Computed values

Compound; Space group; Theory; States at the Fermi level per eV per atom of its element (Ti 3d); States at the Fermi level per eV per atom of its element (Zn 3d); States at the Fermi level per eV per atom of its element (Al 3p)
TiZn6Al; Cmmm; r²SCAN; 1.14; 0.008; 0.12